| Compound | Symmetry | Theory | Result | experimental value |
|---|---|---|---|---|
| Al2Au2La | P4/nmm | r2SCAN meta-GGA | bare conduction-electron plasma energy E_p 4.88 eV; minimum unscreened plasma energy over polarizations 3.70 eV; lowest plasmon frequency 12.10 eV; negative of the ratio of the real to the imaginary part of the permittivity at 633 nm 0.25; solar absorptance α_s (opaque) 39 %; visible transmittance T_vis at a film thickness of 10 nm 30 % | - |
| Cu3MgSc4 | Pmmm | r2SCAN meta-GGA | bare conduction-electron plasma energy E_p 3.96 eV; minimum unscreened plasma energy over polarizations 3.67 eV; lowest plasmon frequency 12.65 eV; negative of the ratio of the real to the imaginary part of the permittivity at 633 nm 0.16; solar absorptance α_s (opaque) 43 %; visible transmittance T_vis at a film thickness of 10 nm 40 % | - |
| Ir5Rh6Ni | Cmmm | r2SCAN meta-GGA | bare conduction-electron plasma energy E_p 5.91 eV; negative of the ratio of the real to the imaginary part of the permittivity at 633 nm 0.89; solar absorptance α_s (opaque) 18 %; visible transmittance T_vis at a film thickness of 10 nm 9 %; hyperbolic bandwidth 0.00 eV; average interband ε₂ between 800 and 2500 nm 100 | - |
| SnNbZrC | P-3m1 | r2SCAN meta-GGA | bare conduction-electron plasma energy E_p 4.50 eV; minimum unscreened plasma energy over polarizations 2.58 eV; lowest plasmon frequency 17.80 eV; solar absorptance α_s (opaque) 44 %; visible transmittance T_vis at a film thickness of 10 nm 27 %; hyperbolic bandwidth 0.00 eV | - |
| Zn2CuNi | P4/mmm | r2SCAN meta-GGA | bare conduction-electron plasma energy E_p 7.40 eV; minimum unscreened plasma energy over polarizations 6.65 eV; lowest plasmon frequency 12.51 eV; negative of the ratio of the real to the imaginary part of the permittivity at 633 nm 1.1; solar absorptance α_s (opaque) 29 %; visible transmittance T_vis at a film thickness of 10 nm 41 % | - |
| PtPdCa2Ge4 | Amm2 | r2SCAN meta-GGA | bare conduction-electron plasma energy E_p 4.61 eV; minimum unscreened plasma energy over polarizations 4.34 eV; lowest plasmon frequency 13.09 eV; solar absorptance α_s (opaque) 46 %; visible transmittance T_vis at a film thickness of 10 nm 31 %; hyperbolic bandwidth 0.00 eV | - |
| HfZrNi2Pd2In2 | P-4m2 | r2SCAN meta-GGA | bare conduction-electron plasma energy E_p 4.25 eV; lowest plasmon frequency 13.30 eV; solar absorptance α_s (opaque) 46 %; visible transmittance T_vis at a film thickness of 10 nm 34 %; hyperbolic bandwidth 0.00 eV; average interband ε₂ between 800 and 2500 nm 31 | - |
| ScCuNaTe3 | P21/m | r2SCAN+rVV10 | bare conduction-electron plasma energy E_p 2.63 eV; minimum unscreened plasma energy over polarizations 0.39 eV; lowest plasmon frequency 1.38 eV; spectral width of the transmission window above the plasmon 0.00 eV; solar absorptance α_s (opaque) 67 %; visible transmittance T_vis at a film thickness of 10 nm 57 % | - |
| Cu | R-3m | r2SCAN meta-GGA | bare conduction-electron plasma energy E_p 8.88 eV; negative of the ratio of the real to the imaginary part of the permittivity at 633 nm 0.90; solar absorptance α_s (opaque) 22 %; visible transmittance T_vis at a film thickness of 10 nm 32 %; hyperbolic bandwidth 0.00 eV; average interband ε₂ between 800 and 2500 nm 4.4 | Cu (Fm-3m): plasma energy 9.04 eV (unscreened Drude value) |
| ZnPd6Sr2As | C2/m | r2SCAN meta-GGA | bare conduction-electron plasma energy E_p 2.68 eV; minimum unscreened plasma energy over polarizations 1.88 eV; lowest plasmon frequency 9.53 eV; solar absorptance α_s (opaque) 47 %; visible transmittance T_vis at a film thickness of 10 nm 26 %; hyperbolic bandwidth 0.00 eV | - |
| CuV9 | Cmmm | r2SCAN meta-GGA | bare conduction-electron plasma energy E_p 5.83 eV; minimum unscreened plasma energy over polarizations 3.87 eV; lowest plasmon frequency 10.75 eV; solar absorptance α_s (opaque) 35 %; visible transmittance T_vis at a film thickness of 10 nm 21 %; hyperbolic bandwidth 0.00 eV | - |
| MgLaGe2 | I41/amd | r2SCAN meta-GGA | bare conduction-electron plasma energy E_p 3.09 eV; minimum unscreened plasma energy over polarizations 2.08 eV; lowest plasmon frequency 13.77 eV; solar absorptance α_s (opaque) 46 %; visible transmittance T_vis at a film thickness of 10 nm 23 %; hyperbolic bandwidth 0.00 eV | - |
| Sn2CuSrSe4 | Cmcm | r2SCAN+rVV10 | bare conduction-electron plasma energy E_p 2.39 eV; minimum unscreened plasma energy over polarizations 1.91 eV; lowest plasmon frequency 15.09 eV; solar absorptance α_s (opaque) 65 %; visible transmittance T_vis at a film thickness of 10 nm 43 %; hyperbolic bandwidth 0.00 eV | - |
| NiFe3 | I4/mmm | r2SCAN meta-GGA | bare conduction-electron plasma energy E_p 6.55 eV; minimum unscreened plasma energy over polarizations 6.50 eV; lowest plasmon frequency 12.02 eV; negative of the ratio of the real to the imaginary part of the permittivity at 633 nm 0.30; solar absorptance α_s (opaque) 34 %; visible transmittance T_vis at a film thickness of 10 nm 23 % | - |
| Ga3Ba2Ge | Fmmm | r2SCAN meta-GGA | bare conduction-electron plasma energy E_p 1.66 eV; minimum unscreened plasma energy over polarizations 1.30 eV; lowest plasmon frequency 10.95 eV; solar absorptance α_s (opaque) 56 %; visible transmittance T_vis at a film thickness of 10 nm 35 %; hyperbolic bandwidth 0.00 eV | - |
| Al16Pt9Y2 | Immm | r2SCAN meta-GGA | bare conduction-electron plasma energy E_p 4.03 eV; minimum unscreened plasma energy over polarizations 2.17 eV; lowest plasmon frequency 17.58 eV; negative of the ratio of the real to the imaginary part of the permittivity at 633 nm 0.12; solar absorptance α_s (opaque) 42 %; visible transmittance T_vis at a film thickness of 10 nm 30 % | - |
| InZr3S | Cmcm | r2SCAN meta-GGA | bare conduction-electron plasma energy E_p 3.10 eV; minimum unscreened plasma energy over polarizations 2.37 eV; lowest plasmon frequency 16.01 eV; solar absorptance α_s (opaque) 46 %; visible transmittance T_vis at a film thickness of 10 nm 26 %; hyperbolic bandwidth 0.00 eV | - |
| Pd7Sc3Si4 | C2/m | r2SCAN meta-GGA | bare conduction-electron plasma energy E_p 2.81 eV; minimum unscreened plasma energy over polarizations 2.33 eV; lowest plasmon frequency 17.24 eV; solar absorptance α_s (opaque) 43 %; visible transmittance T_vis at a film thickness of 10 nm 24 %; hyperbolic bandwidth 0.00 eV | - |
| In5Sn2Bi5 | C2/m | r2SCAN+rVV10 | bare conduction-electron plasma energy E_p 5.92 eV; minimum unscreened plasma energy over polarizations 5.46 eV; lowest plasmon frequency 12.52 eV; negative of the ratio of the real to the imaginary part of the permittivity at 633 nm 1.2; solar absorptance α_s (opaque) 18 %; visible transmittance T_vis at a film thickness of 10 nm 14 % | - |
| Sr2Pt3Al5 | Ibam | r2SCAN meta-GGA | bare conduction-electron plasma energy E_p 3.09 eV; minimum unscreened plasma energy over polarizations 2.55 eV; lowest plasmon frequency 14.51 eV; negative of the ratio of the real to the imaginary part of the permittivity at 633 nm 0.50; solar absorptance α_s (opaque) 39 %; visible transmittance T_vis at a film thickness of 10 nm 36 % | - |
| PtPd2Mg3Sc3 | P-62m | r2SCAN meta-GGA | bare conduction-electron plasma energy E_p 3.43 eV; minimum unscreened plasma energy over polarizations 2.69 eV; lowest plasmon frequency 10.47 eV; negative of the ratio of the real to the imaginary part of the permittivity at 633 nm 0.58; solar absorptance α_s (opaque) 38 %; visible transmittance T_vis at a film thickness of 10 nm 36 % | - |
| ZrY | Cmcm | r2SCAN meta-GGA | bare conduction-electron plasma energy E_p 3.51 eV; minimum unscreened plasma energy over polarizations 3.20 eV; lowest plasmon frequency 14.00 eV; negative of the ratio of the real to the imaginary part of the permittivity at 633 nm 0.06; solar absorptance α_s (opaque) 41 %; visible transmittance T_vis at a film thickness of 10 nm 17 % | - |
| Rh5Ti2Si | Pbam | r2SCAN meta-GGA | bare conduction-electron plasma energy E_p 2.61 eV; minimum unscreened plasma energy over polarizations 1.99 eV; lowest plasmon frequency 22.53 eV; solar absorptance α_s (opaque) 43 %; visible transmittance T_vis at a film thickness of 10 nm 13 %; hyperbolic bandwidth 0.00 eV | - |
| Sr3Rh3Sn | Cmcm | r2SCAN meta-GGA | bare conduction-electron plasma energy E_p 2.66 eV; minimum unscreened plasma energy over polarizations 1.64 eV; lowest plasmon frequency 10.23 eV; negative of the ratio of the real to the imaginary part of the permittivity at 633 nm 0.05; solar absorptance α_s (opaque) 46 %; visible transmittance T_vis at a film thickness of 10 nm 31 % | - |